Calculated properties

Compound	System	Method	Remark	Lower end of the Ir–Ir bond-length range [Å]	Largest bonded Ir–Ir distance [Å]	Distance from Ir to the nearest C atom of the adsorbate [Å]	Longest Ir–C bond length to the adsorbate [Å]
clean Ir(111)	surface Ir atom (bonded to 9 Ir, and to 2 C of the adsorbate; 0.1 Å above the adsorbate-free surface's top heavy atom) beside intact adsorbed RuCp2, surface concentration Γ = 0.98 nm⁻²	r²SCAN+rVV10	partly dissociated, with a bond stretched by over 18%; at best metastable, as a reacted form is lower	2.70	2.82	2.15	2.23